In₂TiZrSc₂ (space group #164) / HSE06 (remark: doubtful: the reference from which the result counts may be unsound) / energy of mixing ΔE_mix (reference states: ScZrIn and ScTiIn, both in space group P63/mmc) -36.74 meV atom⁻¹